Crystal	Space group	System	Functional	Density of states within about 0.2 eV of the Fermi level [states/eV per atom]
trigonal intermetallic Sc2CuAl3	P3m1, No. 156	in the unit cell of Sc2CuGa3	LDA	0.417
monoclinic Cu2CdSnSeTe3	Cm, No. 8	uniaxial strain ∥ [100]: -2%	LDA	0.070